Computed values

| Crystal | System | Method | Remark | Log10 of the defect's diffusivity in cm²/s (at 100 °C, Fermi level at the conduction band minimum, with trapping at charge 0) | Log10 of the defect's diffusivity in cm²/s (at 200 °C, Fermi level at the conduction band minimum, with trapping at charge 0) | Log10 of the defect's diffusivity in cm²/s (at 300 °C, Fermi level at the conduction band minimum, with trapping at charge 0) | Log10 of the defect's diffusivity in cm²/s (at 400 °C, Fermi level at the conduction band minimum, with trapping at charge 0) |
|---|---|---|---|---|---|---|---|
| oxygen vacancy in low-density amorphous InGaZnO4 (4.75 g/cm³) | sample #1, 168 atoms | DD-PBE0 + transition-state theory with r2SCAN prefactors | a learned potential made the glass; not checked against measurements | -47.9 | -38.0 | -31.6 | -27.1 |